DFT results

- Li2BiVO6 (P4/m), at 6 GPa: r2SCAN+rVV10 (remark: doubtful) density of states within about 0.2 eV of the Fermi level 0.082 states/eV per atom
- monoclinic MoReSe4 (Cm, monoclinic), -1.2% uniaxial strain along [100]: rev-vdW-DF2 volume 20.2 Å³ per atom